vacancy on the Si site near the interface of SiO2 and relaxed Si0.5Ge0.5 (001), 0.8 Å into the Si0.5Ge0.5 from interface 2, at a site bonded to 1 Ge + 2 O + 1 Si | TASK (remark: one site in one model; one charge is only metastable; includes a wider rearrangement of the stack; the same calculation in HSE06 missed its lab check) | +2/+1 trap level above the Si0.5Ge0.5 valence band edge: -0.47 eV | +1/0 trap level above the Si0.5Ge0.5 valence band edge: -0.31 eV